Computed values

[DFT (PBEsol)] In6AsSb5 (P3m1), +1% biaxial strain in the (0001) plane: energy relative to the unstrained cell = 1.869 meV/atom, mean in-plane stress, positive in tension = 0.852 GPa
[rigid-ion Morse (force field)] Zn2SnGeO6 (R3), +1% uniaxial strain along [0001]: energy relative to the unstrained cell = 0.743 meV/atom, uniaxial stress, positive in tension = 2.272 GPa
[EAM (force field)] NiAl₇ (Cmmm), -1% uniaxial strain along [100]: energy relative to the unstrained cell = 0.444 meV/atom, uniaxial stress, positive in tension = -0.923 GPa
[EAM (force field)] FePtNi₆ (P4/mmm), -0.5% biaxial strain in the (110) plane: energy relative to the unstrained cell = 0.559 meV/atom, mean in-plane stress, positive in tension = -1.621 GPa
[PET-OMat-S (machine-learned potential)] TaRuIrCo (Pmmm), +1.2% uniaxial strain along [010]: energy relative to the unstrained cell = 1.562 meV/atom, uniaxial stress, positive in tension = 2.907 GPa
[non-SCC DFTB (tight binding)] silicon(IV) oxide (SiO₂) (P1), -0.5% biaxial strain in the (001) plane: energy relative to the unstrained cell = 0.178 meV/atom, mean in-plane stress, positive in tension = -0.311 GPa
[PET-MAD-S 1.6 (machine-learned potential)] Si2CGe (Pmn21), +1.5% biaxial strain in the (001) plane: energy relative to the unstrained cell = 6.211 meV/atom, mean in-plane stress, positive in tension = 4.351 GPa
[PET-OMAD-S (machine-learned potential)] HfWTi₂Si₄ (Pm), +2% uniaxial strain along [010]: energy relative to the unstrained cell = 3.565 meV/atom, uniaxial stress, positive in tension = 3.525 GPa
[SevenNet-l3i5 (machine-learned potential)] K₃S₂O (P3), -0.8% biaxial strain in the (0001) plane: energy relative to the unstrained cell = 0.513 meV/atom, mean in-plane stress, positive in tension = -0.383 GPa
[GFN1-xTB (tight binding)] HfTi₃O₈ (Immm), -1% uniaxial strain along [010]: energy relative to the unstrained cell = 0.814 meV/atom, uniaxial stress, positive in tension = -2.683 GPa
[PBE+D3(BJ)] Ga2TeSe (P-3m1), -1.2% uniaxial strain along [0001]: energy relative to the unstrained cell = 0.578 meV/atom, uniaxial stress, positive in tension = -0.465 GPa
[DFT-LDA] In₅GaP₆ (Pm), -1.5% uniaxial strain along [010]: energy relative to the unstrained cell = 1.684 meV/atom, uniaxial stress, positive in tension = -1.486 GPa
[DFT-LDA] Pb₄Te₃Se (Pm3̄m), +1% uniaxial strain along [110]: energy relative to the unstrained cell = 0.466 meV/atom, uniaxial stress, positive in tension = 0.517 GPa
[DFT-LDA] WMoO₆ (P4cc), -2.4% biaxial strain in the (001) plane: energy relative to the unstrained cell = 12.72 meV/atom, mean in-plane stress, positive in tension = -7.209 GPa
[PET-OMat-S (machine-learned potential)] Mg₃MnO₄ (Pm3̄m), +1% biaxial strain in the (001) plane: energy relative to the unstrained cell = 1.619 meV/atom, mean in-plane stress, positive in tension = 2.478 GPa
[DFT (PBEsol)] caesium silver bismuth bromide double perovskite, -1.6% biaxial strain in the (001) plane: energy relative to the unstrained cell = 3.202 meV/atom, mean in-plane stress, positive in tension = -0.941 GPa
[PET-OMat-S (machine-learned potential)] corundum-type gallium sesquioxide, +1% biaxial strain in the (0001) plane: energy relative to the unstrained cell = 2.599 meV/atom, mean in-plane stress, positive in tension = 4.065 GPa
[DFT (PBE)] MgZnO₂ (P3m1), -1% biaxial strain in the (10-10) plane: energy relative to the unstrained cell = 1.464 meV/atom, mean in-plane stress, positive in tension = -1.737 GPa
[revTPSS] Ge₃Si (P6₃mc), -2.4% biaxial strain in the (0001) plane: energy relative to the unstrained cell = 15.50 meV/atom, mean in-plane stress, positive in tension = -4.832 GPa
[PET-OMat-S (machine-learned potential)] titanium(IV) oxide (TiO₂) (Pnma), +3% biaxial strain in the (001) plane, other dimensions held: energy relative to the unstrained cell = 20.63 meV/atom, mean in-plane stress, positive in tension = 6.590 GPa
[DFT (PBE)] SnSiO₄ (C2), +2% uniaxial strain along [100]: energy relative to the unstrained cell = 0.529 meV/atom, uniaxial stress, positive in tension = 0.704 GPa
[MACE-MPA-0 (machine-learned potential)] PtPd2Ni3Si3 (Pm), -1% biaxial strain in the (001) plane: energy relative to the unstrained cell = 1.447 meV/atom, mean in-plane stress, positive in tension = -1.788 GPa
[PET-OMat-S (machine-learned potential)] VW2N3 (R32), +2.4% biaxial strain in the (0001) plane: energy relative to the unstrained cell = 23.57 meV/atom, mean in-plane stress, positive in tension = 15.36 GPa
[MACE-MPA-0+D3(BJ) (machine-learned potential)] CaZn₃O₄ (Amm2), -1% biaxial strain in the (010) plane: energy relative to the unstrained cell = 1.499 meV/atom, mean in-plane stress, positive in tension = -1.731 GPa
[PET-OMAD-S (machine-learned potential)] Ag₂CoSn (P4/nmm), +2.4% shear strain between [001] and [110]: energy relative to the unstrained cell = 1.080 meV/atom, shear stress = 0.892 GPa
[PET-OMat-S (machine-learned potential)] germanium disulphide (GeS₂) (I4̄2d), +1% uniaxial strain along [110]: energy relative to the unstrained cell = 0.146 meV/atom, uniaxial stress, positive in tension = 0.172 GPa
[PBE+rVV10L] Zr₃N (R3̄c), -1.5% biaxial strain in the (0001) plane (remark: doubtful: it includes the strain energy of another functional's geometry): energy relative to the unstrained cell = 12.90 meV/atom
[MACE-MPA-0 (machine-learned potential)] Ba₃P₆N₈O₆ (P3̄), +1.5% shear strain between [1-100] and [11-20]: energy relative to the unstrained cell = 0.658 meV/atom, shear stress = 1.054 GPa
[GFN1-xTB (tight binding)] InGa₃O₆ (Cm), -3% biaxial strain in the (010) plane, other dimensions held: energy relative to the unstrained cell = 19.02 meV/atom, mean in-plane stress, positive in tension = -9.162 GPa
[MACE-MPA-0 (machine-learned potential)] MnFeCo2Ni4 (Pmm2), +3.6% uniaxial strain along [001]: energy relative to the unstrained cell = 8.051 meV/atom, uniaxial stress, positive in tension = 6.447 GPa
[PET-OMat-S+D3(BJ) (machine-learned potential)] Ti₂CO₂ (I4̄m2), +2.4% biaxial strain in the (110) plane: energy relative to the unstrained cell = 4.922 meV/atom, mean in-plane stress, positive in tension = 2.579 GPa
[MACE-MPA-0 (machine-learned potential)] CsAuAgCl₃ (Ama2), +1.2% biaxial strain in the (001) plane: energy relative to the unstrained cell = 0.476 meV/atom, mean in-plane stress, positive in tension = 0.177 GPa